Computed values

[r2SCAN] HfMoSi₄Zr₂ (#47): DOS within ~0.2 eV of E_F = 0.495 states/eV per atom
[r2SCAN] L12-ordered AuFe₃: DOS within ~0.2 eV of E_F = 0.920 states/eV per atom, spin polarization P close to the Fermi level = -73.56 %, polycrystalline shear modulus in the Voigt-Reuss-Hill approximation = 1.86 GPa, VRH Young's modulus = 5.55 GPa, second-order elastic constant C11 = 160.2 GPa, second-order elastic constant C12 = 153.4 GPa
[PBEsol] B2 TaRu (Pm-3m): DOS within ~0.2 eV of E_F = 1.488 states/eV per atom
[r2SCAN] purple gold (AuAl₂), uniaxial [111] strain of -1%: DOS within ~0.2 eV of E_F = 0.294 states/eV per atom, mean carrier speed at the Fermi energy = 11.11 10⁵ m/s, strain energy = 0.937 meV per atom, applied uniaxial stress (σ > 0 for tension) = -1.583 GPa